Within DFT (LDA), the (001) surface of Ti2AlO5 [Cmcm] (19.3 Å film) is found to have a vacuum work function of 3.26 eV.